Calculated properties

We ran HSE06 on ThSi2-type YSi2 and found that its mean density of states in a window of roughly ±0.4 eV centred on EF is 0.354 states/eV per atom.

We ran r²SCAN on the Au_Ti defect in MoSi2-type PdTi2 (substituted fraction x = 1/18) and found that its substitution energy is 0.45 eV.

When Cd3BeTe4 (100) (space group I-42m) (d_slab = 12.5 Å) is calculated with PBEsol, the surface energy is 0.72 J m⁻².

When Ag2AuMg3 (space group P4/mmm) is calculated with LDA (VWN), the mean density of states in a window of roughly ±0.2 eV centred on EF is 0.295 states/eV per atom.

When a neutral Ge vacancy in YRhAl4Ge2 (space group R-3m) (32-atom cell) is calculated with r²SCAN, the average outward breathing displacement of the defect's nearest neighbours is 0.000 angstrom and the largest displacement magnitude among host-lattice atoms is 0.088 angstrom.

We ran LDA on HfSr2Te4 (010) (space group Pbam) (d_slab = 6.6 Å) and found that its VBM depth below vacuum is 4.46 eV.

We ran r²SCAN on the (010) surface of Ge3O4 (space group Pbam) (20.9 Å film) and found that its calculated minimum direct band gap is 2.002 eV.

When CoNi3B4 (space group Cm) is calculated with SevenNet-l3i5 (machine-learned potential), the atomic volume is 8.0 Å³/atom.

We ran r²SCAN on a (110)-oriented slab of Ni2W (approx. thickness: 11 Å, orientation: {111} (parent cubic basis)) and found that its mean density of states in a window of roughly ±0.2 eV centred on EF is 0.680 states/eV per atom.

When BiSb7S12 (space group Pm) is calculated with PBEsol+D3(BJ) (remark: doubtful: it includes the strain energy of another functional's geometry), the formation energy per atom is -0.44 eV atom⁻¹.

When Al3IrFe2 (110) (space group P4/mmm) (d_slab = 4.1 Å) is calculated with mBEEF (remark: doubtful), the mean density of states in a window of roughly ±0.2 eV centred on EF is 0.625 states/eV per atom.

We ran rVV10 on a 2D sheet of TiP2O6F2 (space group P-3m1) (N = 3 layers) and found that its conduction band minimum below the vacuum level is 5.68 eV.

When Al2In3P3Sb2 (space group Cm) is calculated with HSEsol, the average electron effective mass is 0.10 m0.

We ran SCAN+rVV10 on the Ge_Te defect in PtTe2 (space group P-3m1) (substituted fraction x = 1/18) and found that its mean density of states in a window of roughly ±0.4 eV centred on EF is 0.345 states/eV per atom.

When ZrLu2O5 (010) (space group Cmcm) (d_slab = 10.9 Å) is calculated with r2SCAN+D3(BJ)-ATM, the conduction band minimum below the vacuum level is 3.10 eV.

When Al5GaCo6 (010) (space group Cmmm) (d_slab = 18.0 Å) is calculated with LDA, the calculated band gap is 0.00 eV.